compound; case; theory; remark; result
amorphous In-Ga-Zn-O (In:Ga:Zn = 1:3:6); "Ga atom (with a share of the trapped electrons; neighbours O at 1.86, 1.93 and 1.95 Å; nearest metal Ga at 2.50 Å; 1.68 Å from the defect) at an O vacancy (charge 0; the missing O was bonded to 2 Ga and 1 Zn; nearest metals Ga at 1.3 Å, Ga at 1.7 Å, Zn at 2.3 Å, Ga at 3.1 Å and Zn at 3.1 Å)"; r²SCAN ΔSCF; "not checked against measurements; a learned potential made the glass"; Ga 2p core-level shift (CLS) from the mean Ga binding energy in the pristine film -0.33 eV
amorphous In-Ga-Zn-O (In:Ga:Zn = 1:4:1); "Ga atom (neighbours O at 1.89, 1.91, 1.92, 1.94 and 2.20 Å; nearest metal Ga at 3.00 Å; 2.07 Å from the defect) at an O vacancy (charge +2; the missing O was bonded to 1 In and 2 Ga; nearest metals Ga at 2.1 Å, Ga at 2.3 Å, Ga at 2.5 Å, In at 2.9 Å and Ga at 2.9 Å)"; HSE06 ΔSCF on r²SCAN geometries; "not checked against measurements; a learned potential made the glass; without the cell's charged background, about 0.2 eV higher per unit of positive charge"; Ga 2p core-level shift (CLS) from the mean Ga binding energy in the pristine film 0.81 eV
low-density amorphous InGaZnO4 (5.24 g/cm³); nearest metal to an H on metal at an O vacancy holding two H (charge 0); HSE06 ΔSCF on r²SCAN geometries; "not checked against measurements; a learned potential made the glass; some sites include a lasting rearrangement of the glass"; "Ga 2p BE shift vs. the defect-free film's Ga mean (average of 8 Ga sites) 0.12 eV; lowest Ga 2p chemical shift from the mean gallium binding energy in the defect-free film (8 sites where the atom is gallium) -0.10 eV; Ga 2p core-level binding energy shift relative to the Ga average in the defect-free film (maximum over 8 sites where the atom is Ga) 0.28 eV; 1σ spread of the Ga 2p core-level binding-energy shift over 8 sites where that atom is Ga 0.16 eV"
amorphous In-Ga-Zn-O (In:Ga:Zn = 1:1:2); "Ga atom (neighbours O at 1.87, 1.88, 1.89, 1.93 and 2.15 Å; nearest metal Ga at 3.10 Å), non-defective cell, melt-quench realization 4"; r²SCAN ΔSCF; "not checked against measurements; a learned potential made the glass"; Ga 2p core-level shift (CLS) from the mean Ga binding energy in the pristine film -0.11 eV
alpha-gallium(III) nitride; pair made of a native Ga interstitial and substitutional As on the N site, charge +1, atom: Ga with 2 N at 1.96 to 1.97 Å, 3 Ga at 2.15 to 2.67 Å and 1 As at 2.43 Å, part of the defect; PBEsol ΔSCF on r²SCAN geometries; such values missed their lab check, which had only other elements; Ga 2p XPS chemical shift relative to the defect-free host 0.39 eV
Al2O3 on (0001) GaN; "Ga atom (bonded to 3 N at 1.99 to 2.03 Å and 1 Al at 2.69 Å; 1.6 Å from the defect's centre; 0.7 Å into the GaN from the interface at the Ga face (0001) of GaN) at an O vacancy (charge 0; 0.8 Å into the amorphous Al2O3 from the interface at the Ga face (0001) of GaN) in a stack"; PBEsol ΔSCF on HSE06 geometries; "atoms' shifts narrowly missed their lab check; one small model of the interface; the glass has partly ordered"; "Ga 2p XPS chemical shift relative to the average binding energy inside defect-free GaN -0.40 eV; initial-state contribution to the Ga 2p core-level shift relative to the mean line position inside defect-free GaN -0.21 eV; screening part of ΔBE(Ga 2p) vs. avg. BE inside defect-free GaN -0.19 eV"
amorphous indium gallium oxide with an atomic In:Ga ratio of 1:2; "Ga atom (neighbours O at 1.89, 1.91 and 2.02 Å; H at 1.79 Å; nearest metal In at 2.79 Å; 1.54 Å from the defect) at an O vacancy holding one H (charge -1; as H on metal; the missing O was bonded to 2 In and 1 Ga; nearest metals Ga at 1.5 Å, In at 2.0 Å, In at 2.4 Å, Ga at 3.0 Å and Ga at 3.4 Å)"; HSE06 ΔSCF on r²SCAN geometries; "not checked against measurements; a learned potential made the glass; metals trap two of the electrons, and in HSE06 such forms are almost never as stable as charge +1; without the cell's charged background, about 0.2 eV higher per unit of positive charge"; Ga 2p core-level shift (CLS) from the mean Ga binding energy in the pristine film -0.45 eV
amorphous indium gallium oxide with an atomic In:Ga ratio of 2:1; "Ga atom (with a share of the trapped electrons; neighbours O at 1.90, 1.91 and 1.99 Å; nearest metal In at 2.60 Å; 4.14 Å from the defect) at interstitial H (charge -1; as a hydroxyl; nearest metals In at 2.4 Å, In at 2.5 Å, In at 2.6 Å, Ga at 2.8 Å and In at 3.1 Å)"; HSE06 ΔSCF on r²SCAN geometries; "not checked against measurements; a learned potential made the glass; the structure isn't a minimum in HSE06; it may ionize in a larger cell; metals trap two of the electrons, and in HSE06 such forms are almost never as stable as charge +1; without the cell's charged background, about 0.2 eV higher per unit of positive charge"; Ga 2p core-level shift (CLS) from the mean Ga binding energy in the pristine film -0.84 eV
SiO2 on the polar faces of GaN; "Ga atom (bonded to 3 N at 1.98 to 2.01 Å; 0.0 Å from the defect's centre; 0.6 Å into the GaN from the interface at the Ga face (0001) of GaN) at a Ga dangling bond (backed by three N) (charge 0; spin moment 1 μB; 0.6 Å into the GaN from the interface at the Ga face (0001) of GaN) in a stack"; r²SCAN ΔSCF on HSE06 geometries; "atoms' shifts narrowly missed their lab check; one small model of the interface; the mean of any spin-split line"; Ga 2p XPS chemical shift relative to the average binding energy inside defect-free GaN -0.34 eV
Si3N4 on the polar faces of GaN; "Ga atom (bonded to 3 N at 1.83 to 1.87 Å; 2.3 Å from the defect's centre; 0.6 Å into the GaN from the interface at the Ga face (0001) of GaN) at an N vacancy (charge +3; 1.4 Å into the GaN from the interface at the Ga face (0001) of GaN) in a stack"; HSE06 ΔSCF; "atoms' shifts narrowly missed their lab check; one small model of the interface"; Ga 2p XPS chemical shift relative to the average binding energy inside defect-free GaN 2.05 eV
Ga2O3 in the amorphous phase; random atom, pristine structure; r²SCAN ΔSCF; "not checked against measurements; a learned potential made the glass"; "average Ga 2p chemical shift from the mean gallium binding energy in the defect-free film (8 sites) 0.06 eV; Ga 2p core-level binding energy shift relative to the Ga average in the defect-free film (minimum over 8 sites) -0.20 eV; Ga 2p binding energy minus its mean over Ga atoms in the defect-free film, highest of 8 sites 0.29 eV; 1-standard-deviation spread of the Ga 2p XPS chemical shift over 8 sites 0.17 eV; mean shift in Ga 2p core-electron binding energy (ΔCEBE) across the 4 sites whose first coordination shell is 4 O, measured from the Ga average in the defect-free film 0.18 eV; mean shift in Ga 2p core-electron binding energy (ΔCEBE) across the 3 sites whose first coordination shell is 5 O, measured from the Ga average in the defect-free film -0.05 eV"
amorphous In-Ga-Zn oxide (In:Ga:Zn = 2:2:1); "Ga atom (with a share of the trapped electrons; neighbours O at 1.87, 1.89 and 1.94 Å; nearest metal In at 2.65 Å; 4.68 Å from the defect) at interstitial H (charge -1; as a hydroxyl; nearest metals Ga at 2.3 Å, In at 2.5 Å, In at 2.7 Å, In at 2.9 Å and Zn at 3.2 Å)"; LAK ΔSCF on r²SCAN geometries; "not checked against measurements; a learned potential made the glass; metals trap two of the electrons, and in HSE06 such forms are almost never as stable as charge +1; without the cell's charged background, about 0.2 eV higher per unit of positive charge"; Ga 2p core-level shift (CLS) from the mean Ga binding energy in the pristine film -0.47 eV
amorphous In-Ga-Zn-O (In:Ga:Zn = 4:2:3); "Ga atom (neighbours O at 1.82, 1.83, 1.84 and 1.89 Å; nearest metal Ga at 3.04 Å), non-defective cell, melt-quench realization 4"; r²SCAN ΔSCF; "not checked against measurements; a learned potential made the glass"; Ga 2p core-level shift (CLS) from the mean Ga binding energy in the pristine film -0.11 eV
amorphous In-Ga-Zn-O (In:Ga:Zn = 1:3:2); "Ga atom (with a share of the trapped electrons; neighbours O at 1.92, 1.93 and 1.99 Å; nearest metal Zn at 2.52 Å; 1.44 Å from the defect) at an O vacancy (charge 0; the missing O was bonded to 1 In, 1 Ga and 1 Zn; nearest metals Ga at 1.4 Å, Zn at 1.6 Å, In at 2.4 Å, Ga at 3.1 Å and In at 3.4 Å)"; LAK ΔSCF on r²SCAN geometries; "not checked against measurements; a learned potential made the glass"; Ga 2p core-level shift (CLS) from the mean Ga binding energy in the pristine film -0.19 eV
amorphous Ga-Zn oxide (Ga:Zn = 1:5); "Ga atom (neighbours O at 1.82, 1.83, 1.85 and 1.94 Å; nearest metal Zn at 2.99 Å; 3.6 Å from the defect) at interstitial H (charge +1; as a hydroxyl; nearest metals Zn at 2.6 Å, Zn at 2.7 Å, Zn at 2.8 Å, Zn at 3.0 Å and Zn at 3.0 Å)"; LAK ΔSCF on r²SCAN geometries; "not checked against measurements; a learned potential made the glass; includes a lasting rearrangement of the glass; without the cell's charged background, about 0.2 eV higher per unit of positive charge"; Ga 2p core-level shift (CLS) from the mean Ga binding energy in the pristine film -0.19 eV
coherently strained Al0.25Ga0.75N on GaN(0001); "Ga atom (bonded to 4 N at 1.89 to 2.33 Å and 1 H at 1.94 Å; bonded to the added H; 1.7 Å into the Al0.25Ga0.75N from the interface at the N face (000-1) of GaN) at interstitial H (charge +1; 0.2 Å into the GaN from the interface at the N face (000-1) of GaN) in a stack"; r²SCAN ΔSCF on HSE06 geometries; "atoms' shifts narrowly missed their lab check; one small model of the interface; the alloy is an ordered stand-in"; Ga 2p chemical shift relative to the same atom in the absence of the defect 1.10 eV